DFT results

| formula | symmetry | system | functional | result |
|---|---|---|---|---|
| Zn4Ca2Sr(011) surface | Immm | outermost layer Sr, subsurface Zn and, on the other side, outermost layer Zn, subsurface Ca | DFT-r2SCAN | average surface energy of the two slab faces 0.84 J m⁻²; average of the principal surface stresses (mean of both faces, tension positive) 0.1 N/m |
| beta-Si3N4 | - | Ag substitutional on Si, in the growth that favours it most | r2SCAN with HSE06 band edges | formation energy ΔEf with the Fermi level at the center of the bandgap 6.72 eV |